First-principles data

- cubic SiC (silicon carbide) (F-43m, no. 216), (110) biaxial tension, equal in-plane strains, zero out-of-plane normal stress: DFT-r2SCAN average biaxial true stress at 0.8% equibiaxial strain 4.59 GPa, average biaxial true stress at 2% equibiaxial strain 11.0 GPa, average biaxial true stress at 4% equibiaxial strain 20.4 GPa, average biaxial true stress at 6% equibiaxial strain 28.2 GPa, average biaxial true stress at 8% equibiaxial strain 34.5 GPa, average biaxial true stress at 10% equibiaxial strain 39.4 GPa
- TiN (Fm-3m), in biaxial tension in (110), equal strains in the plane, free along its normal: RPBE (remark: past the first instability in r2SCAN) average biaxial true stress at 8% equibiaxial strain 32.9 GPa